Simulation summary

Calculations on a Zn atom (bonded to 4 O; 2.87 Å from the defect) at interstitial H (charge -1; as H on metal; nearest metals In at 1.8 Å, Zn at 1.8 Å, Zn at 2.8 Å, Zn at 2.9 Å and Zn at 3.0 Å) in amorphous In-Zn-O with In:Zn = 1:5 with r2SCAN (remark: such values missed their lab check; a learned potential made the glass; usually not the lowest form at this charge; the sign means little, as η is near 1) yield a ⁶⁷Zn NMR quadrupolar coupling parameter C_Q of 15.7 MHz and an electric field gradient asymmetry parameter of 0.98.
With r2SCAN, we obtain for a Zn atom (bonded to 4 O; 3.49 Å from the defect) at interstitial H (charge -1; as H on metal; nearest metals Zn at 1.7 Å, Zn at 1.7 Å, Zn at 2.2 Å, Zn at 2.8 Å and Zn at 3.4 Å) in amorphous Ga-Zn-O with Ga:Zn = 1:5 (remark: such values missed their lab check; a learned potential made the glass; usually not the lowest form at this charge; the sign means little, as η is near 1) a ⁶⁷Zn NMR quadrupolar coupling parameter C_Q of 19.4 MHz and an electric field gradient asymmetry parameter of 0.96.
With r2SCAN, we obtain for a Zn atom (bonded to 4 O; 2.70 Å from the defect) at an O vacancy holding two H (charge 0; as two H on metals; the missing O was bonded to 2 In and 2 Zn; nearest metals In at 2.2 Å, In at 2.2 Å, Zn at 2.4 Å, Zn at 3.1 Å and Zn at 3.1 Å) in amorphous In-Ga-Zn oxide (In:Ga:Zn = 2:1:3) (remark: such values missed their lab check; a learned potential made the glass) a ⁶⁷Zn NMR quadrupolar coupling parameter C_Q of 15.4 MHz and an electric field gradient asymmetry parameter of 0.30.
With HSE06 on r2SCAN geometries, we obtain for a Zn atom (bonded to 5 O; to 4 O without the defect; 2.54 Å from the defect) at an O vacancy holding two H (charge +2; as one H on metal and a hydroxyl; the missing O was bonded to 3 In and 1 Zn; nearest metals Zn at 1.7 Å, In at 2.0 Å, In at 2.6 Å, In at 3.0 Å and In at 3.6 Å) in amorphous In-Zn oxide (In:Zn = 1:3) (remark: such values missed their lab check; a learned potential made the glass) a ⁶⁷Zn NMR quadrupolar coupling parameter C_Q of -30.8 MHz.
With HSE06 on r2SCAN geometries, we obtain for a Zn atom (bonded to 4 O; 3.94 Å from the defect) at an O vacancy (charge +2; the missing O was bonded to 1 In and 2 Ga; nearest metals Ga at 1.7 Å, Ga at 2.2 Å, In at 2.3 Å, Zn at 3.1 Å and In at 3.3 Å) in a-InGaZnO (In:Ga:Zn = 2:1:1) (remark: such values missed their lab check; a learned potential made the glass; includes a lasting rearrangement of the glass) a ⁶⁷Zn NMR quadrupolar coupling parameter C_Q of 22.3 MHz.
Calculations on a Zn atom (bonded to 4 O; 3.26 Å from the defect) at an O vacancy with one H 4.1 Å away (charge -1; as H on metal; the missing O was bonded to 2 In and 2 Zn; the metals nearest to the vacant site are Zn at 1.6 Å, In at 1.8 Å, In at 2.5 Å, In at 3.1 Å and Zn at 3.3 Å) in amorphous In-Zn-O with In:Zn = 1:1 with LAK on r2SCAN geometries (remark: such values missed their lab check; a learned potential made the glass; metals trap two of the electrons, and in HSE06 such forms are almost never as stable as charge +1) yield a ⁶⁷Zn NMR quadrupolar coupling parameter C_Q of 19.9 MHz.
Calculations on a Zn atom (bonded to 4 O; 3.99 Å from the defect) at an O vacancy holding one H (charge -1; as H on metal; the missing O was bonded to 4 In; nearest metals In at 2.0 Å, In at 2.2 Å, In at 2.3 Å, In at 2.6 Å and Zn at 3.5 Å) in amorphous In-Zn-O with In:Zn = 2:1 with r2SCAN (remark: such values missed their lab check; a learned potential made the glass; it may ionize in a larger cell; metals trap two of the electrons, and in HSE06 such forms are almost never as stable as charge +1) yield a ⁶⁷Zn NMR quadrupolar coupling parameter C_Q of 14.7 MHz and an electric field gradient asymmetry parameter of 0.74.
With HSE06 on r2SCAN geometries, we obtain for a Zn atom (bonded to 4 O at 1.97 to 2.10 Å) in amorphous Ga-Zn-O with Ga:Zn = 1:2 (non-defective cell, melt-quench realization 7) (remark: such values missed their lab check; a learned potential made the glass) a ⁶⁷Zn NMR quadrupolar coupling parameter C_Q of 44.9 MHz.
Calculations on a Zn atom (bonded to 4 O at 1.92 to 2.06 Å) in amorphous In-Zn-O with In:Zn = 1:2 (non-defective cell, melt-quench realization 5) with HSE06 on r2SCAN geometries (remark: such values missed their lab check; a learned potential made the glass) yield a ⁶⁷Zn NMR quadrupolar coupling parameter C_Q of 21.5 MHz.
With LAK on r2SCAN geometries, we obtain for a Zn atom (bonded to 4 O; 3.72 Å from the defect) at an O vacancy holding one H (charge -1; as H on metal; the missing O was bonded to 1 Ga and 3 Zn; nearest metals Zn at 1.5 Å, Ga at 1.7 Å, Zn at 2.0 Å, Zn at 2.3 Å and Ga at 3.5 Å) in a-InGaZnO (In:Ga:Zn = 1:3:6) (remark: such values missed their lab check; a learned potential made the glass; metals trap two of the electrons, and in HSE06 such forms are almost never as stable as charge +1) a ⁶⁷Zn NMR quadrupolar coupling parameter C_Q of 25.7 MHz.
With r2SCAN, we obtain for a Zn atom (bonded to 4 O; 2.90 Å from the defect) at interstitial H (charge -1; as a hydroxyl; nearest metals Zn at 2.3 Å, Zn at 2.4 Å, Zn at 2.5 Å, In at 2.5 Å and Zn at 2.8 Å) in a-InGaZnO (In:Ga:Zn = 5:1:6) (remark: such values missed their lab check; a learned potential made the glass; it may ionize in a larger cell; metals trap two of the electrons, and in HSE06 such forms are almost never as stable as charge +1) a ⁶⁷Zn NMR quadrupolar coupling parameter C_Q of 28.4 MHz and an electric field gradient asymmetry parameter of 0.27.
With HSE06 on r2SCAN geometries, we obtain for a Zn atom (with a share of the trapped electrons; neighbours O at 1.91, 1.93 and 2.45 Å; nearest metal Ga at 2.39 Å; 2.9 Å from the defect) at interstitial H (charge -1; as a hydroxyl; nearest metals Ga at 2.5 Å, Zn at 2.6 Å, Ga at 2.7 Å, Zn at 2.7 Å and Zn at 2.9 Å) in amorphous Ga-Zn-O with Ga:Zn = 2:1 (remark: such values missed their lab check; a learned potential made the glass; metals trap two of the electrons; includes a lasting rearrangement of the glass) a ⁶⁷Zn NMR quadrupolar coupling parameter C_Q of 45.4 MHz and an electric field gradient asymmetry parameter of 0.32.
Calculations on a Zn atom (bonded to 4 O at 1.95 to 2.11 Å) in amorphous Ga-Zn-O with Ga:Zn = 1:1 (non-defective cell, melt-quench realization 6) with r2SCAN (remark: such values missed their lab check; a learned potential made the glass) yield a ⁶⁷Zn NMR quadrupolar coupling parameter C_Q of 35.1 MHz and an electric field gradient asymmetry parameter of 0.08.
Calculations on a Zn atom (neighbours O at 1.87, 1.89 and 1.94 Å; nearest metal Ga at 2.65 Å; 2.23 Å from the defect) at an O vacancy (charge +2; the missing O was bonded to 1 In and 2 Zn; nearest metals Zn at 1.9 Å, Zn at 2.2 Å, Zn at 2.6 Å, In at 3.0 Å and In at 3.4 Å) in amorphous In-Ga-Zn oxide (In:Ga:Zn = 1:1:4) with HSE06 on r2SCAN geometries (remark: such values missed their lab check; a learned potential made the glass) yield a ⁶⁷Zn NMR quadrupolar coupling parameter C_Q of 48.3 MHz and an electric field gradient asymmetry parameter of 0.62.
With HSE06 on r2SCAN geometries, we obtain for a Zn atom (bonded to 5 O at 2.00 to 2.20 Å) in a-InGaZnO (In:Ga:Zn = 4:1:1) (non-defective cell, melt-quench realization 6) (remark: such values missed their lab check; a learned potential made the glass) a ⁶⁷Zn NMR quadrupolar coupling parameter C_Q of -12.3 MHz.